Calculated properties

an O vacancy near the interface of orthorhombic HfO2(100) on amorphous Al2O3, 5.9 Å into the orthorhombic HfO2 from interface 1, at a site bonded to 3 Hf by DFT-HSE06 (remark: one site in one model) -> net spin moment (charge state -2) 0.00 μB, shortest distance across the vacancy, Hf-Hf (charge state -2) 3.05 Å
Si on Hf's site near the interface of HfO2/SiO2 on Si(001), 0.2 Å into the amorphous SiO2 from interface 3, the second interface of SiO2 with HfO2, at a site bonded to 6 O, Fermi level at the VBM of Si, against Si and hcp Hf by DFT-r2SCAN (remark: one site in one model; not checked against measurements) -> formation energy (charge 0) 3.54 eV
uncovered (110) face of molybdenum, O atom (bonded to C and Hf, and to Mo of the surface; one of 3 alike) of intact adsorbed Hf(OiPr)4, 0.65 nm⁻² coverage by RPBE ΔSCF on r2SCAN+rVV10 geometries (remark: not checked against measurements) -> core-level O 1s binding-energy shift (relative to O bonded to C and Hf in gaseous Hf(OiPr)4, after adding the adsorbate-free surface's work function) -0.49 eV
tetragonal Hf₀.₅Zr₀.₅O₂ (P42/nmc), polar-phase (101) in-plane lattice, ε∥ = 0%, this phase in its lowest-energy epitaxial orientation, single quasirandom Hf₁₆Zr₁₆O₆₄ supercell by r2SCAN+rVV10 (remark: this method missed its lab check) -> energy relative to the polar Pca21 film 55.2 meV per formula unit
the reaction Ru(cymene)(chd)* → Ru(chd)* + cymene* on Ru(10-15) precovered with 5.9 O per nm², 1.69 nm² cell, chd: 1,3-cyclohexadiene, cymene: p-cymene by rev-vdW-DF2 (remark: this method missed its lab check on clean surfaces' barriers; the barrier may be far too high, as the path may not begin at the reactant's lowest pose; the layer rearranges into a higher form than its reference, and a lower one may exist; the search may have missed a lower arrangement of the layer; the path may rise further; only an estimate, as no saddle converged) -> energy of the transition state relative to the gas-phase reactant -2.53 eV
Ni-substituting Mo at the [001] symmetric tilt Σ5 (310) grain boundary in CsCl-type NiAl, areal solute density 1/0.78 nm⁻² by RPBE (remark: not checked against measurements) -> segregation energy from a substitutional site in bulk NiAl (negative if bound) (most stable site) -0.90 eV
amorphous indium-gallium oxide (1:2 In:Ga), Ga atom (neighbours O at 1.85, 1.91, 1.99 and 2.07 Å; nearest metal Ga at 2.63 Å; 1.87 Å from the defect) with the most spin in its sphere at an O vacancy holding one H (charge 0; as H on metal; the missing O was bonded to 3 Ga; nearest metals Ga at 1.6 Å, Ga at 1.9 Å, Ga at 2.3 Å, In at 3.3 Å and In at 3.7 Å) by HSE06 on r2SCAN geometries (remark: a learned potential made the glass; it may ionize in a larger cell; this form is never the stable one in HSE06) -> net s spin on the atom (in its PAW sphere) 0.096 electrons, net p spin on the atom (in its PAW sphere) 0.082 electrons, net d spin on the atom (in its PAW sphere) 0.014 electrons
reaction Sc(Me-amd)3(g) + SiH4(g) → ScSi(s) + 3 C2H2(g) + 6 HCN(g) + 19/2 H2(g), Me-amd: N,N'-dimethylacetamidinate by RPBE//rev-vdW-DF2 (remark: this method missed its lab check, putting depositions too far uphill) -> electronic reaction energy 18.27 eV, reaction free energy with each gas at 1 bar (200 °C) 4.93 eV, reaction free energy with each gas at 1 bar (300 °C) 2.65 eV, reaction free energy with each gas at 1 bar (400 °C) 0.35 eV
layered hexagonal GaN co-doped with 16.7 cat% Zn and 16.7 cat% Sn, held flat, 0 GPa, Ga₃₂Zn₈Sn₈N₄₈ quasirandom supercell, single configuration by DFT-PBEsol (remark: not checked against measurements) -> energy relative to the wurtzite phase 372.1 meV per formula unit
iPr-amd* + HCOOH* → HiPr-amd* + HCOO* on the Co(0001) surface, HiPr-amd: N,N'-diisopropylacetamidine, iPr-amd: N,N'-diisopropylacetamidinate by rev-vdW-DF2 -> O-H distance in the transition state (breaking bond) 1.15 Å, N-H distance in the transition state (forming bond) 1.44 Å, magnitude of the transition state's imaginary frequency (rigid slab) 671 cm-1, net Bader charge on the adsorbate in the transition state -0.62 e, zero-point correction to the forward barrier -0.08 eV
polar orthorhombic (Pca21) ZrO₂ with Ba on 6.25% of the cation sites and compensating vacancies on 3.12% of the O sites, polar-phase (001) in-plane lattice, ε∥ = 0%, this phase in its lowest-energy epitaxial orientation, single quasirandom Zr₃₀Ba₂O₆₂ supercell by r2SCAN+rVV10 -> volume per cation site 34.55 Å³, mean in-plane stress (positive if tensile) 0.0 GPa
diamond-cubic Ge [Fd-3m], Al on Ge's site next to Bi on Ge's site, at the measured lattice, charge 0, atom: Al with 3 Ge at 2.42 Å and 1 Bi at 2.68 Å, part of the defect by r2SCAN ΔSCF (remark: such values missed their lab check, which had only other elements; one k-point can split like atoms by about 0.3 eV) -> core-level Al 2p binding-energy shift (relative to Al on Ge's site at charge -1) 0.46 eV, initial-state part of the Al 2p shift (relative to Al on Ge's site at charge -1) 0.48 eV, final-state (screening) part of the Al 2p shift (relative to Al on Ge's site at charge -1) -0.02 eV
otherwise hydrogen-covered AlN(0001) surface, reaction SiH2Cl2(g) + NH2* → NH(SiH2Cl)* + HCl(g) (exchange with a surface group; the molecule's Si atom gives one of its own H atoms to the leaving group, and takes the surface's) at a surface Al atom, H on three top atoms in four, a neighbouring Al bears H, 1.00 nm² cell by rev-vdW-DF2//r2SCAN+rVV10 (remark: not checked against measurements; the surface rearranged as it relaxed) -> reaction energy (from the separated reactants to the separated products) -0.06 eV
theta-alumina, pair made of substitutional N on the O site and a missing Al atom, charge +1, spin 1/2, on the Al site with 4 O at a mean 1.77 Å and the O site with 3 Al at a mean 1.83 Å, about C1 symmetry, nucleus: O with 3 Al at 1.74 to 1.90 Å, 2.63 Å from the atom with the most spin by DFT-HSE06 -> isotropic ¹⁷O hyperfine coupling a -8.24 MHz, axial ¹⁷O hyperfine coupling b (A∥ = a + 2b) -3.14 MHz, quadrupole coupling eQVzz/h of ¹⁷O 3.15 MHz, field-gradient asymmetry η 0.44, net spin on the atom (in its Voronoi cell) 0.016 electrons, net s spin on the atom (in its PAW sphere) 0.001 electrons
potassium tantalate (KTaO₃) [Pm-3m], brittle cleavage parallel to the (100) crystallographic plane, cubic perovskite, interplanar spacing 2.00 Å at the cleavage plane, asymmetric termination with K+O on one face and Ta+O on the other by DFT-r2SCAN -> traction (at a rigid opening of 0.15 Å) 19.0 GPa, traction (at a rigid opening of 0.3 Å) 26.6 GPa, traction (at a rigid opening of 0.45 Å) 28.4 GPa, traction (at a rigid opening of 0.6 Å) 27.4 GPa, traction (at a rigid opening of 0.8 Å) 24.2 GPa, traction (at a rigid opening of 1.05 Å) 19.4 GPa
(110) ZnF₂, reaction Zn* + 2 F* + Hdmae(g) → Zn vacancy + ZnF(dmae)(g) + HF(g) (dmae = 2-dimethylaminoethoxide) at a top Zn atom (originally bonded to 5 F), 1.65 nm² supercell by ωB97M-V//r2SCAN+rVV10 (remark: r2SCAN+rVV10 missed its lab check on which materials etch) -> overall reaction energy per atom removed 3.55 eV
attack of HF₂⁻(aq) that breaks the Zr–O bond of ZrF₃-OSi(OH)₃ (a cluster representing zirconium silicate), 3 extra explicit H2O, [etchant] = 1 M, incoming ligand coordinates to the metal first by r2SCAN-D4/SMD//B3LYP-D4 (remark: this method missed its lab check; the change with temperature is unreliable; the metal has fewer neighbors than in many solids, so may react far more easily than its film; the metal may hold too few waters; ωB97M-V's barriers on metals are below measured ones; forms with a further bridge, which can be much lower, were left out) -> log10 of the Eyring rate per bond in s⁻¹ (80 °C, 1 mol/L of etchant) 7.2
bare wurtzite ZnO(10-10) surface, surface Zn atom (bonded to 3 O, and to N of the adsorbate; 0.1 Å above the adsorbate-free surface's top heavy atom; one of 2 alike) beside the adsorbed product of the step SiH(NMe2)3 → SiH(NMe2)2* + NMe2*, 0.75 nm⁻² coverage by r2SCAN+rVV10 (remark: the product may have lower forms) -> shortest bond length Zn-O 1.92 Å, longest bond length Zn-O 2.06 Å, bond length Zn-N (to the adsorbate) 2.07 Å
interstitial N at the coincidence interface of Si-terminated CoSi2(111) with Ti(0001), one solute atom per 0.86 nm², matched at 7:12 surface cells, rotated by 10.9°, Ti strained by -2.2% and -2.2% by DFT-r2SCAN (remark: not checked against measurements; an idealized interface, with no sites tried inside the Ti; the partner has distorted; the fracture surfaces are metastable; the host has moments that may be an artifact; the interface was relaxed in a higher electronic state; the conductor would break within itself first) -> free-surface segregation energy from its most stable form, which pushes one Co off its site into an interstice, in bulk CoSi2 (negative if bound) (solute on the CoSi2 fracture surface) -1.35 eV
MgO [Fm-3m], Pt migration by the interstitial mechanism, path: the lowest for long-range travel, charge 0 by DFT-r2SCAN (remark: not checked against measurements) -> migration barrier at a hydrostatic volume change of -1.5% 0.916 eV, migration barrier at a hydrostatic volume change of +1.5% 0.904 eV, migration barrier at -2% biaxial strain in the (001) plane in the most favourable orientation 0.875 eV, migration barrier at +2% biaxial strain in the (001) plane in the most favourable orientation 1.051 eV, migration barrier at -1% strain under uniaxial stress along [110] in the most favourable orientation 0.872 eV, migration barrier at +1% strain under uniaxial stress along [110] in the most favourable orientation 1.007 eV
I adsorbed on clean Si(111)-2×2 (adatom and rest-atom structure), 10.4 atoms/nm², removal of one surface atom as SiI4(g), 1.53 nm² supercell by r2SCAN+rVV10 (remark: not checked against measurements; a rebuilt layer, which a real surface needn't reach; an upper bound) -> removal energy (at the easiest site found, with any ligands taken from the surface) 0.72 eV
Ge₀.₈₇₅Sn₀.₁₂₅(001)-(2×1) with H background coverage around the reaction site, fully strained to Ge (−1.9%), reaction Si2H6(g) → SiH3* + SiH3* (dissociative adsorption) at the two atoms of one dimer (bare Ge and bare Ge), 2.56 nm² supercell by RPBE//r2SCAN+rVV10 (remark: not checked against measurements; one random arrangement of the alloy) -> adsorption energy before reaction (negative if bound) 0.22 eV, reaction energy (from the separated reactants to the product) -1.05 eV
the reaction ScCp2Cl* → ScCp2* + Cl* on Al/Sc-terminated Al3Sc(111) precovered with 6.9 CH3 per nm², 2.03 nm² cell by rev-vdW-DF2 (remark: this method missed its lab check on clean surfaces' barriers; it binds differently on the clean surface) -> energy of the transition state less that on the clean surface, both relative to the gas 1.44 eV
4H-silicon carbide [P6₃mc], Au at an interstitial site, 4H polytype, charge +2, spin 1/2, about Cs symmetry, nucleus: C with 4 Si at 1.86 to 1.89 Å, 2.85 Å from the atom with the most spin, mean of 2 alike by PBEsol on HSE06 geometries -> isotropic ¹³C hyperfine coupling a 8.28 MHz, axial ¹³C hyperfine coupling b (A∥ = a + 2b) 5.33 MHz, net spin on the atom (in its Voronoi cell) 0.049 electrons